DFT results

compound; case; method; remark; q_Al (IAO, ground state) [e]
pseudomorphic Al0.25Ga0.75N on GaN(0001); "Al atom (bonded to 4 N at 1.89 to 1.91 Å; 3.4 Å from the defect's centre; 4.2 Å into the Al0.25Ga0.75N from the interface at the Ga face (0001) of GaN) at interstitial H (charge +1; 5.4 Å into the Al0.25Ga0.75N from the interface at the Ga face (0001) of GaN) in a stack"; DFT-HSE06; "one small model of the interface; the alloy is an ordered stand-in"; 1.09
Al2O3/Al0.25Ga0.75N(0001); "Al atom (bonded to 4 O at 1.74 to 1.86 Å; 2.3 Å from the defect's centre; 4.1 Å into the amorphous Al2O3 from the interface at the N face (000-1) of Al0.25Ga0.75N) at an O vacancy (charge 0; 3.2 Å into the amorphous Al2O3 from the interface at the N face (000-1) of Al0.25Ga0.75N) in a stack"; DFT-HSE06; "one small model of the interface; the glass has partly ordered"; 1.24
amorphous SiO2 capped with amorphous Al2O3; "Al atom (bonded to 4 O at 1.76 to 1.91 Å and 1 F at 2.02 Å; bonded to the added F; 2.0 Å into the amorphous Al2O3 from the interface) at an O vacancy with added F (charge +1; 0.3 Å into the amorphous Al2O3 from the interface) in a stack"; DFT-HSE06; "one small model of the interface; includes a wider rearrangement of the stack"; 1.35